1. alpha-lithium hexafluoroaluminate, O at the F position, Wyckoff position 4a (0.01, 0.41, 0.66): r2SCAN with HSE06 band edges FWHM at room temperature of the luminescence from electron capture by a centre of charge 0 0.99 eV